DFT results

## β-Si3N4(0001) with 6.0 NH2 and 6.0 NH per nm², C atom (in a molecule with no bond to the surface; bonded to 2 O and C) of intact adsorbed acetic acid, coverage 0.67 per nm²
HSE06 ΔSCF on r2SCAN+rVV10 geometries results
remark: its lab check passed, but had no case like this; less sure, as electrons probably drifted into a level that the hole pulls down
core-level C 1s binding energy (from the vacuum level of the adsorbate-free surface, calibrated to one measured line): 293.12 eV